Simulation summary

Task: estimate the r²SCAN result for MnCaN2 (Fdd2).
Answer: maximum local moment m_max 2.54 μB, J_s 0.70 T, magnitude of the spin polarization at the Fermi level 100 % and energy change from FM to the most stable non-FM ordering 5.9 meV per magnetic atom

Q: What does r2SCAN+U give for Li2V5O12 (P1)?
A: The density is 2.90 g cm⁻³ and the energy relative to competing phases is 74 meV atom⁻¹.

Task: estimate the GGA-PBE result for Nb4TaSi2B (Ima2) (without spin polarization).
Answer: formation energy -0.68 eV/atom

Q: What does GGA-PBE give for ZnNiHf (P-62m)?
A: The average volume per atom is 15.4 Å³ per atom.